InGaZnO$_{4}$ in the amorphous phase, Ga atom (neighbours O at 1.85, 1.85 and 1.87 Å; H at 1.61 Å; nearest metal Zn at 2.93 Å; 1.61 Å from the defect) at an O vacancy holding one H (charge -1; as H on metal; the missing O was bonded to 1 Ga and 2 Zn; nearest metals Ga at 1.7 Å, Zn at 1.9 Å, Zn at 2.1 Å, Ga at 3.2 Å and Ga at 3.6 Å) by HSE06 on r2SCAN geometries (remark: such values missed their lab check; a learned potential made the glass; it may ionize in a larger cell; metals trap two of the electrons, and in HSE06 such forms are almost never as stable as charge +1) -> C_Q (e²qQ/h) of ⁷¹Ga -8.8 MHz, η (EFG) 0.56
amorphous Ga2O3, Ga atom (bonded to 5 O; to 4 O without the defect; 3.62 Å from the defect) at an O vacancy holding one H (charge -1; as H on metal; the missing O was bonded to 3 Ga; nearest metals Ga at 1.5 Å, Ga at 1.7 Å, Ga at 2.2 Å, Ga at 2.9 Å and Ga at 3.4 Å) by LAK on r2SCAN geometries (remark: such values missed their lab check; a learned potential made the glass; metals trap two of the electrons, and in HSE06 such forms are almost never as stable as charge +1; includes a lasting rearrangement of the glass; the sign means little, as η is near 1) -> C_Q (e²qQ/h) of ⁷¹Ga -9.1 MHz
amorphous In-Ga-Zn oxide (In:Ga:Zn = 1:3:6), Ga atom (bonded to 4 O; 2.83 Å from the defect) at interstitial H (charge -1; as a hydroxyl; nearest metals Zn at 2.5 Å, Zn at 2.6 Å, Zn at 2.7 Å, Ga at 2.8 Å and Ga at 2.8 Å) by LAK on r2SCAN geometries (remark: such values missed their lab check; a learned potential made the glass; metals trap two of the electrons, and in HSE06 such forms are almost never as stable as charge +1) -> C_Q (e²qQ/h) of ⁷¹Ga 11.4 MHz
a-InGaZnO (In:Ga:Zn = 1:3:2), Ga atom (bonded to 4 O; 2.43 Å from the defect) at interstitial H (charge -1; as a hydroxyl; nearest metals Ga at 2.4 Å, Zn at 2.5 Å, Zn at 2.5 Å, Zn at 2.7 Å and Ga at 2.7 Å) by LAK on r2SCAN geometries (remark: such values missed their lab check; a learned potential made the glass; metals trap two of the electrons, and in HSE06 such forms are almost never as stable as charge +1; includes a lasting rearrangement of the glass) -> C_Q (e²qQ/h) of ⁷¹Ga 20.4 MHz
a-InGaZnO (In:Ga:Zn = 1:1:2), Ga atom (bonded to 4 O at 1.82 to 1.87 Å), defect-free, quenched sample 5 by HSE06 on r2SCAN geometries (remark: such values missed their lab check; a learned potential made the glass; the sign means little, as η is near 1) -> C_Q (e²qQ/h) of ⁷¹Ga -8.1 MHz
amorphous indium gallium oxide with an atomic In:Ga ratio of 1:5, Ga atom (bonded to 4 O; 3.83 Å from the defect) at an O vacancy (charge +2; the missing O was bonded to 3 Ga; nearest metals Ga at 2.0 Å, Ga at 2.1 Å, Ga at 2.5 Å, In at 3.0 Å and Ga at 3.3 Å) by LAK on r2SCAN geometries (remark: such values missed their lab check; a learned potential made the glass) -> C_Q (e²qQ/h) of ⁷¹Ga 17.7 MHz
a-InGaZnO (In:Ga:Zn = 4:2:3), Ga atom (bonded to 4 O; 3.17 Å from the defect) at an O vacancy (charge +2; the missing O was bonded to 1 In, 2 Ga and 1 Zn; nearest metals In at 2.2 Å, Ga at 2.2 Å, Ga at 2.4 Å, Zn at 3.1 Å and Ga at 3.2 Å) by LAK on r2SCAN geometries (remark: such values missed their lab check; a learned potential made the glass; the structure isn't a minimum in HSE06) -> C_Q (e²qQ/h) of ⁷¹Ga 29.1 MHz
a-InGaZnO (In:Ga:Zn = 2:2:1), Ga atom (bonded to 4 O; 3.75 Å from the defect) at interstitial H (charge +1; as a hydroxyl; nearest metals Ga at 2.2 Å, Ga at 2.5 Å, Ga at 2.7 Å, In at 2.8 Å and Ga at 3.3 Å) by HSE06 on r2SCAN geometries (remark: such values missed their lab check; a learned potential made the glass) -> C_Q (e²qQ/h) of ⁷¹Ga -13.8 MHz